First-principles data

indium gallium oxide (amorphous, 1 In per 1 Ga), In atom (bonded to 5 O at 2.01 to 2.17 Å), pristine, quenched model 7; DFT-r2SCAN (remark: such values missed their lab check, which had only other elements; a learned potential made the glass); ¹¹⁵In nuclear quadrupole coupling constant (C_Q): -169 MHz; quadrupolar asymmetry: 0.83
amorphous In-Zn oxide (In:Zn = 5:1), In atom (bonded to 5 O; 3.69 Å from the defect) at interstitial H (charge -1; as H on metal; nearest metals In at 1.8 Å, In at 1.9 Å, In at 3.0 Å, In at 3.5 Å and Zn at 3.6 Å); DFT-r2SCAN (remark: such values missed their lab check, which had only other elements; a learned potential made the glass; usually not the lowest form at this charge); ¹¹⁵In nuclear quadrupole coupling constant (C_Q): 217 MHz; quadrupolar asymmetry: 0.82
amorphous In-Ga-Zn oxide (In:Ga:Zn = 3:1:1), In atom (bonded to 5 O at 2.05 to 2.24 Å), defect-free, quenched sample 8; DFT-r2SCAN (remark: such values missed their lab check, which had only other elements; a learned potential made the glass); ¹¹⁵In nuclear quadrupole coupling constant (C_Q): -244 MHz; quadrupolar asymmetry: 0.06
indium zinc oxide (amorphous, 2 In per 1 Zn), In atom (bonded to 5 O; to 6 O without the defect; 2.06 Å from the defect) at an O vacancy (charge +2; the missing O was bonded to 4 In; nearest metals In at 2.1 Å, In at 2.3 Å, In at 2.5 Å, In at 2.6 Å and In at 3.3 Å); HSE06 on r2SCAN geometries (remark: such values missed their lab check, which had only other elements; a learned potential made the glass); ¹¹⁵In nuclear quadrupole coupling constant (C_Q): 175 MHz
amorphous In-Zn oxide (In:Zn = 1:3), In atom (bonded to 6 O; 3.54 Å from the defect) at an O vacancy with one H 3.4 Å away (charge -1; as H on metal; the missing O was bonded to 4 Zn; the metals nearest to the vacant site are In at 1.8 Å, Zn at 1.9 Å, Zn at 1.9 Å, Zn at 2.7 Å and Zn at 3.1 Å); HSE06 on r2SCAN geometries (remark: such values missed their lab check, which had only other elements; a learned potential made the glass; it may ionize in a larger cell; metals trap two of the electrons, and in HSE06 such forms are almost never as stable as charge +1); ¹¹⁵In nuclear quadrupole coupling constant (C_Q): -215 MHz
amorphous InGaZnO_x (In/Ga/Zn molar ratio 2/1/2), In atom (with a share of the trapped electrons; neighbours O at 2.10, 2.24, 2.28 and 2.46 Å; nearest metal Ga at 2.62 Å; 2.2 Å from the defect) at an O vacancy holding one H (charge -1; as H on metal; the missing O was bonded to 3 In and 1 Ga; nearest metals Ga at 1.8 Å, In at 2.2 Å, In at 2.4 Å, In at 2.5 Å and Ga at 3.4 Å); LAK on r2SCAN geometries (remark: such values missed their lab check, which had only other elements; a learned potential made the glass; it may ionize in a larger cell; metals trap two of the electrons, and in HSE06 such forms are almost never as stable as charge +1); ¹¹⁵In nuclear quadrupole coupling constant (C_Q): -418 MHz; quadrupolar asymmetry: 0.31
amorphous InGaZnO_x (In/Ga/Zn molar ratio 3/2/1), In atom (bonded to 5 O; to 4 O without the defect; 2.45 Å from the defect) at interstitial H (charge +1; as a hydroxyl; nearest metals In at 2.4 Å, In at 2.6 Å, Ga at 3.0 Å, In at 3.1 Å and In at 3.3 Å); LAK on r2SCAN geometries (remark: such values missed their lab check, which had only other elements; a learned potential made the glass); ¹¹⁵In nuclear quadrupole coupling constant (C_Q): -312 MHz
amorphous InGaZnO_x (In/Ga/Zn molar ratio 4/1/1), In atom (bonded to 5 O; to 4 O without the defect; 3.45 Å from the defect) at interstitial H (charge -1; as H on metal; nearest metals Zn at 1.7 Å, In at 1.8 Å, Ga at 2.8 Å, In at 3.3 Å and In at 3.4 Å); LAK on r2SCAN geometries (remark: such values missed their lab check, which had only other elements; a learned potential made the glass; usually not the lowest form at this charge); ¹¹⁵In nuclear quadrupole coupling constant (C_Q): 124 MHz
amorphous InGaZnO4 of low density (5.24 g/cm³), In atom (bonded to 5 O; 3.31 Å from the defect) at an O vacancy with one H 2.5 Å away (charge -1; as H on metal; the missing O was bonded to 1 In and 2 Zn; the metals nearest to the vacant site are Zn at 1.2 Å, In at 1.9 Å, Zn at 2.8 Å, Ga at 3.1 Å and Ga at 3.4 Å); HSE06 on r2SCAN geometries (remark: such values missed their lab check, which had only other elements; a learned potential made the glass; metals trap two of the electrons, and in HSE06 such forms are almost never as stable as charge +1); ¹¹⁵In nuclear quadrupole coupling constant (C_Q): 44 MHz
amorphous InGaZnO_x (In/Ga/Zn molar ratio 2/1/3), In atom (bonded to 5 O; 2.28 Å from the defect) at an O vacancy (charge +2; the missing O was bonded to 3 In and 1 Zn; nearest metals In at 2.3 Å, In at 2.3 Å, In at 2.4 Å, Zn at 2.8 Å and Zn at 3.3 Å); HSE06 on r2SCAN geometries (remark: such values missed their lab check, which had only other elements; a learned potential made the glass); ¹¹⁵In nuclear quadrupole coupling constant (C_Q): 310 MHz
indium gallium oxide (amorphous, 2 In per 1 Ga), In atom (bonded to 5 O at 2.08 to 2.26 Å), pristine, quenched model 6; DFT-r2SCAN (remark: such values missed their lab check, which had only other elements; a learned potential made the glass; the sign means little, as η is near 1); ¹¹⁵In nuclear quadrupole coupling constant (C_Q): -177 MHz; quadrupolar asymmetry: 0.99
indium gallium oxide (amorphous, 3 In per 1 Ga), In atom (bonded to 6 O; 2.96 Å from the defect) at interstitial H (charge -1; as a hydroxyl; nearest metals In at 2.5 Å, In at 2.5 Å, In at 2.8 Å, In at 3.0 Å and In at 3.3 Å); DFT-r2SCAN (remark: such values missed their lab check, which had only other elements; a learned potential made the glass; it may ionize in a larger cell; metals trap two of the electrons, and in HSE06 such forms are almost never as stable as charge +1; includes a lasting rearrangement of the glass); ¹¹⁵In nuclear quadrupole coupling constant (C_Q): -113 MHz; quadrupolar asymmetry: 0.65
amorphous In2O3, In atom (bonded to 5 O; to 6 O without the defect; 2.18 Å from the defect) at an O vacancy (charge 0; the missing O was bonded to 4 In; nearest metals In at 1.8 Å, In at 1.9 Å, In at 2.2 Å, In at 2.9 Å and In at 3.5 Å); LAK on r2SCAN geometries (remark: such values missed their lab check, which had only other elements; a learned potential made the glass; it may ionize in a larger cell); ¹¹⁵In nuclear quadrupole coupling constant (C_Q): -196 MHz
amorphous InGaZnO_x (In/Ga/Zn molar ratio 2/1/1), In atom (bonded to 5 O; 3.57 Å from the defect) at an O vacancy with one H 2.6 Å away (charge -1; as H on metal; the missing O was bonded to 1 In, 1 Ga and 2 Zn; the metals nearest to the vacant site are Ga at 1.6 Å, In at 1.7 Å, Zn at 2.2 Å, Zn at 2.3 Å and Zn at 3.6 Å); HSE06 on r2SCAN geometries (remark: such values missed their lab check, which had only other elements; a learned potential made the glass; metals trap two of the electrons, and in HSE06 such forms are almost never as stable as charge +1; the sign means little, as η is near 1); ¹¹⁵In nuclear quadrupole coupling constant (C_Q): -297 MHz
amorphous InGaZnO_x (In/Ga/Zn molar ratio 2/3/1), In atom (with a share of the trapped electrons; neighbours O at 2.13, 2.15, 2.18 and 2.20 Å; nearest metal In at 2.77 Å; 2.04 Å from the defect) at an O vacancy with one H 2.6 Å away (charge -1; as H on metal; the missing O was bonded to 3 In; the metals nearest to the vacant site are In at 1.5 Å, In at 2.0 Å, In at 2.3 Å, Ga at 3.1 Å and Zn at 3.2 Å); DFT-r2SCAN (remark: such values missed their lab check, which had only other elements; a learned potential made the glass; metals trap two of the electrons, and in HSE06 such forms are almost never as stable as charge +1); ¹¹⁵In nuclear quadrupole coupling constant (C_Q): 175 MHz; quadrupolar asymmetry: 0.31
amorphous InGaZnO_x (In/Ga/Zn molar ratio 10/1/1), In atom (bonded to 5 O at 2.10 to 2.29 Å), pristine, quenched model 7; HSE06 on r2SCAN geometries (remark: such values missed their lab check, which had only other elements; a learned potential made the glass); ¹¹⁵In nuclear quadrupole coupling constant (C_Q): 176 MHz
indium zinc oxide (amorphous, 1 In per 1 Zn), In atom (bonded to 6 O; 2.84 Å from the defect) at interstitial H (charge -1; as a hydroxyl; nearest metals In at 2.5 Å, In at 2.7 Å, In at 2.8 Å, In at 2.8 Å and In at 3.1 Å); LAK on r2SCAN geometries (remark: such values missed their lab check, which had only other elements; a learned potential made the glass; it may ionize in a larger cell; metals trap two of the electrons, and in HSE06 such forms are almost never as stable as charge +1); ¹¹⁵In nuclear quadrupole coupling constant (C_Q): 180 MHz
amorphous In-Ga-Zn oxide (In:Ga:Zn = 1:3:2), In atom (bonded to 5 O; 3.94 Å from the defect) at an O vacancy (charge +2; the missing O was bonded to 1 In, 1 Ga and 2 Zn; nearest metals Ga at 2.0 Å, Zn at 2.1 Å, Zn at 2.5 Å, In at 2.7 Å and Ga at 3.5 Å); LAK on r2SCAN geometries (remark: such values missed their lab check, which had only other elements; a learned potential made the glass; includes a lasting rearrangement of the glass); ¹¹⁵In nuclear quadrupole coupling constant (C_Q): 199 MHz
amorphous InGaZnO_x (In/Ga/Zn molar ratio 5/1/3), In atom (bonded to 5 O at 2.07 to 2.29 Å) (the lower in coupling of 2 such), pristine, quenched model 6; HSE06 on r2SCAN geometries (remark: such values missed their lab check, which had only other elements; a learned potential made the glass); ¹¹⁵In nuclear quadrupole coupling constant (C_Q): -215 MHz
indium zinc oxide (amorphous, 1 In per 2 Zn), In atom (bonded to 5 O; 2.46 Å from the defect) at interstitial H (charge +1; as a hydroxyl; nearest metals Zn at 2.2 Å, In at 2.5 Å, In at 2.7 Å, Zn at 2.8 Å and Zn at 2.9 Å); HSE06 on r2SCAN geometries (remark: such values missed their lab check, which had only other elements; a learned potential made the glass); ¹¹⁵In nuclear quadrupole coupling constant (C_Q): -99 MHz
amorphous InGaZnO_x (In/Ga/Zn molar ratio 1/1/2), In atom (bonded to 5 O at 2.02 to 2.61 Å), pristine, quenched model 8; DFT-r2SCAN (remark: such values missed their lab check, which had only other elements; a learned potential made the glass); ¹¹⁵In nuclear quadrupole coupling constant (C_Q): -309 MHz; quadrupolar asymmetry: 0.12
amorphous In-Ga-Zn oxide (In:Ga:Zn = 3:1:2), In atom (bonded to 6 O; to 5 O without the defect; 3.85 Å from the defect) at an O vacancy with one H 4.0 Å away (charge -1; as H on metal; the missing O was bonded to 2 In and 2 Zn; the metals nearest to the vacant site are In at 1.3 Å, In at 1.7 Å, In at 2.8 Å, Zn at 3.8 Å and Ga at 3.8 Å); DFT-r2SCAN (remark: such values missed their lab check, which had only other elements; a learned potential made the glass; metals trap two of the electrons, and in HSE06 such forms are almost never as stable as charge +1); ¹¹⁵In nuclear quadrupole coupling constant (C_Q): 184 MHz; quadrupolar asymmetry: 0.81
amorphous In-Ga-Zn oxide (In:Ga:Zn = 1:4:1), In atom (bonded to 6 O; 2.58 Å from the defect) at an O vacancy holding two H (charge +2; as one H on metal and a hydroxyl; the missing O was bonded to 3 Ga; nearest metals Ga at 1.5 Å, Zn at 2.9 Å, Ga at 3.0 Å, Ga at 3.0 Å and Ga at 3.0 Å); HSE06 on r2SCAN geometries (remark: such values missed their lab check, which had only other elements; a learned potential made the glass; includes a lasting rearrangement of the glass; the sign means little, as η is near 1); ¹¹⁵In nuclear quadrupole coupling constant (C_Q): -170 MHz